First-principles data

Q: What does r2SCAN+SOC give for a Pt-for-Al substitution in CsCl-type PdAl (sublattice concentration 1/16) (remark: doubtful)?
A: The energy of substitution is 0.65 eV.

Q: What does SCAN+rVV10 give for a Ti-for-Y substitution in orthorhombic YFeAl4 [Pmma] (sublattice concentration 1/4)?
A: The energy of substitution is 1.38 eV.

Task: estimate the r2SCAN+D3(BJ)-ATM result for W substituting for Mg in LiNbO3-type MgTiO3 [R3c] (1 in 8).
Answer: energy of substitution 5.09 eV

Task: estimate the HSE06 result for a S-for-Te substitution (next to 1 Bi and 5 Sn) in tetragonal Sn4BiTe5 [I4/m] (sublattice concentration 1/15).
Answer: energy of substitution -0.09 eV

Q: What does r2SCAN+SOC give for a Bi-for-Sb substitution in tetragonal Ni6SiSb [P4/mmm] (sublattice concentration 1/4) (remark: doubtful: it includes the strain energy of another functional's geometry)?
A: The energy of substitution is 1.56 eV.

Q: What does HSE06 give for a Nb-for-Ti substitution in tetragonal MgTiPt6 [P4/mmm] (sublattice concentration 1/4)?
A: The energy of substitution is 0.57 eV.

Task: estimate the PET-MAD-S 1.6 (machine-learned potential) result for a Ge-for-Si substitution (site 2 of 3) in β′-Mg9Si5 (sublattice concentration 1/10).
Answer: energy of substitution -0.37 eV

Q: What does r2SCAN+rVV10 give for a Pb-for-In substitution (site 1 of 8) in triclinic ordered InP0.75Sb0.25 [P1] (sublattice concentration 1/16) (remark: doubtful: it includes the strain energy of another functional's geometry)?
A: The energy of substitution is 1.37 eV.

Q: What does HSE06 give for W substituting for Nb in KNbO3 [Amm2] (1 in 6) (remark: doubtful: it includes the strain energy of another functional's geometry)?
A: The energy of substitution is 3.04 eV.

Q: What does SOGGA give for an Al-for-Ga substitution (site 3 of 3) in orthorhombic Mg2AgGa8 [Cmmm] (sublattice concentration 1/24) (remark: doubtful: it includes the strain energy of another functional's geometry)?
A: The energy of substitution is 0.12 eV.

Q: What does OFR2 give for a Fe-for-Pd substitution in cubic PdAl2 [Fm-3m] (sublattice concentration 1/16) (remark: doubtful: it includes the strain energy of another functional's geometry)?
A: The energy of substitution is 1.92 eV.

Q: What does PBEsol give for a C-for-N substitution (site 2 of 4) in rhombohedral Ga5N4As [R3m] (sublattice concentration 1/16) (remark: doubtful)?
A: The energy of substitution is 1.29 eV.

Q: What does HSE06 give for an Al-for-Ga substitution in tetragonal Mg5GaSn [P4/mmm] (sublattice concentration 1/8) (remark: doubtful: it includes the strain energy of another functional's geometry)?
A: The energy of substitution is 0.64 eV.

Task: estimate the MACE-MPA-0 (machine-learned potential) result for a Sn-for-Al substitution in hexagonal Ti2Cu3Al [P6_3/mmc] (sublattice concentration 1/6).
Answer: energy of substitution 0.49 eV

Q: What does r2SCAN+D3(BJ) give for a Sb-for-Te substitution in trigonal Ca2TeCl2 [P-3m1] (sublattice concentration 1/6) (remark: doubtful: it relaxed to a cell whose proportions differ from the given one's by over 8%)?
A: The energy of substitution is 2.71 eV.

Q: What does r2SCAN-L give for In substituting for Au (5-fold site) in YAu2Al4Si [P4/nmm] (1 in 8) (remark: doubtful: it includes the strain energy of another functional's geometry)?
A: The energy of substitution is 2.37 eV.